Q: What does HSE06 hybrid DFT give for the (11-20) surface of MgPt2Zn2Ga2 (space group R-3m) (8.6 Å film)?
A: The vacuum work function is 4.49 eV.

Q: What does DFT (PBEsol) give for Pd substituting for Co (next to 3 Co and 5 Ni) in Y2Co5Ni5 (space group Pmmm) (1 in 10)?
A: The lattice constant a is 3.953 angstrom, the lattice parameter b is 4.827 angstrom, the unit-cell edge length c is 8.378 angstrom, the mean distance between the dopant and its 8 nearest neighbours is 2.520 angstrom and the ΔV_atom/V_atom is 1.712 %.

Task: estimate the HSE06 hybrid DFT result for As₄Ca₃In₂ (space group No. 12).
Answer: E_form -0.92 eV per atom

Task: estimate the GW (G₀W₀@PBEsol) result for the CaP₄Sr₂(010) surface (space group No. 43) (8.6 Å thick layer).
Answer: calculated direct gap Eg,dir 2.121 eV

Q: What does HSE12s give for a neutral Al vacancy (V(Al)) (site 2 of 3) in AgAl₄Pt₃Sr₂ (space group No. 115) (cell size N_atoms = 30)?
A: The density of states N(E) averaged over approximately EF ± 0.4 eV is 0.430 states/eV per atom.

Task: estimate the r²SCAN+SOC result for an Au-on-Hf substitution (Au(Hf)) (15-fold site) in Ge₃Hf₅ (space group No. 193) (sublattice concentration 1/20).
Answer: density of states N(E) averaged over approximately EF ± 0.4 eV 0.470 states/eV per atom

Q: What does DFT (PBEsol) give for the Rb₂Se₂Te(110) surface (space group No. 36) (12.7 Å thick layer)?
A: The E_vac − E_CBM is 3.04 eV.

Task: estimate the r2SCAN meta-GGA result for neutral Sc on the Bi site (Sc(Bi)) (3-fold site) in Ba₃Bi₄Sc₂ (space group No. 12) (cell size N_atoms = 27).
Answer: average outward movement of the atoms coordinating the defect site -0.161 angstrom and maximum host-atom displacement 0.572 angstrom

Q: What does DFT (PBEsol) give for Sr2CuAsO (space group P21/m)?
A: The transverse elastic wave velocity in the polycrystal is 2.703 km/s and the ΘD (elastic) is 325.5 K.

Q: What does HSE06 hybrid DFT give for the AsBiS₃(001) surface (space group No. 62) (6.5 Å thick layer)?
A: The calculated direct gap Eg,dir is 2.204 eV.

Q: What does optPBE-vdW give for the (001) surface of V7W2Mo2 (space group C2/m) (17.1 Å film)?
A: The vacuum work function is 4.30 eV.

Q: What does r²SCAN+rVV10 give for the Co₅Mo(101̄0) surface (space group No. 189) (7.5 Å thick layer)?
A: The density of states N(E) averaged over approximately EF ± 0.2 eV is 1.028 states/eV per atom, the spin polarization near the Fermi level is -24.86 % and the highest spin magnetic moment among all atomic sites is 1.903 μB.